DFT results

[HSE06] tetragonal InZn3LiS5 [#82]: theoretical least direct gap = 2.98 eV, theoretical band gap with spin-orbit coupling = 2.96 eV
[HSE06] monoclinic Sn3Al2Zn3N8 [#7]: theoretical least direct gap = 1.95 eV
[HSE06] cubic ReAgBa2O6 [#225]: theoretical least direct gap = 2.37 eV, theoretical band gap with spin-orbit coupling = 2.07 eV
[HSE06] orthorhombic caesium tantalate [#57]: theoretical least direct gap = 5.83 eV
[HSE06] rhombohedral BeB12H12 [#148]: theoretical least direct gap = 6.74 eV
[HSE06] CsK2TaSe4 [Ama2]: theoretical least direct gap = 3.22 eV, theoretical band gap with spin-orbit coupling = 3.02 eV
[HSE06] Ba5Ru2O9I2 [R3m]: theoretical least direct gap = 2.83 eV
[HSE06] CsCuWTe4 [I-4]: theoretical least direct gap = 1.52 eV, theoretical band gap with spin-orbit coupling = 1.04 eV
[HSE06] orthorhombic GaZn2SbN4 [#31]: theoretical least direct gap = 1.76 eV
[HSE06] hexagonal LiNaSiB3 [#186]: theoretical least direct gap = 2.01 eV
[HSE06] monoclinic Na2Si7As6 [#12]: theoretical least direct gap = 1.34 eV
[HSE06] MgAlAsTe [Pca21]: theoretical least direct gap = 2.82 eV, theoretical band gap with spin-orbit coupling = 2.64 eV, density = 3.81 g/cm³, energy above competing phases = 68 meV/atom
[HSE06] orthorhombic lithium gallium oxide [#62]: theoretical least direct gap = 5.62 eV; vs experimental value: LiGaO2 (orthorhombic, Pna21): band gap 5.6 eV
[r2SCAN+rVV10] irarsite (IrAsS) [P213]: theoretical least direct gap = 2.37 eV
[HSE06] wurtzite GeC [P63mc]: theoretical least direct gap = 4.03 eV, theoretical band gap with spin-orbit coupling = 3.24 eV
[HSE06] zincblende beryllium telluride: theoretical least direct gap = 4.48 eV; vs experimental value: smallest direct gap 4.1 eV (zinc blende, 300 K, optical reflection)
[HSE06] trigonal PtY2Te2 [#164]: theoretical least direct gap = 1.20 eV, theoretical band gap with spin-orbit coupling = 0.00 eV
[r2SCANh] Y11AgGa20O48 [C2]: theoretical least direct gap = 1.57 eV, density = 5.84 g/cm³
[HSE06] orthorhombic TaHfLaSrO7 [#74]: theoretical least direct gap = 5.18 eV
[HSE06] Na3Li8CuAl12O24 [R-3m]: theoretical least direct gap = 4.16 eV, density = 3.65 g/cm³, energy above competing phases = 15 meV/atom
[HSE06] tetragonal HfAgYSe4 [#91]: theoretical least direct gap = 1.56 eV, theoretical band gap with spin-orbit coupling = 1.42 eV, density = 6.10 g/cm³, energy above competing phases = -4 meV/atom
[HSE06] cubic lithium metaaluminate [#227]: theoretical least direct gap = 8.33 eV
[HSE06] monoclinic ZrTl2S3 [#11]: theoretical least direct gap = 1.43 eV, theoretical band gap with spin-orbit coupling = 1.41 eV
[r2SCANh] rhombohedral NiK3S2 [#167]: theoretical least direct gap = 2.38 eV, density = 2.18 g/cm³, energy above competing phases = 35 meV/atom
[HSE06] monoclinic SnLa3LiTe3 [#9]: theoretical least direct gap = 0.31 eV
[HSE06] trigonal BeZn7TeSe7 [#156]: theoretical least direct gap = 1.48 eV, theoretical band gap with spin-orbit coupling = 1.17 eV
[HSE06] LiBa3Cu2Se3F3 [Pmmn]: theoretical least direct gap = 3.02 eV, theoretical band gap with spin-orbit coupling = 2.94 eV, density = 5.56 g/cm³, energy above competing phases = 10 meV/atom
[HSE06] monoclinic Al2Cu2Si5Se6S4 [#5]: theoretical least direct gap = 2.35 eV, theoretical band gap with spin-orbit coupling = 2.33 eV
[HSE06] rhombohedral AlAuO2 [#166]: theoretical least direct gap = 2.71 eV
[r2SCAN] Cs2TeCl2F4 [P-1]: theoretical least direct gap = 4.39 eV
[HSE06] monoclinic Al5Ag3S9 [#4]: theoretical least direct gap = 3.04 eV
[HSE06] orthorhombic AgYGe2Se4 [#42]: theoretical least direct gap = 1.05 eV